Formula, Symmetry, Method, avg. m_h* [mₑ]
orthorhombic Ga2IBr, Amm2, "r2SCAN+D4, averaged at 300 K", 0.41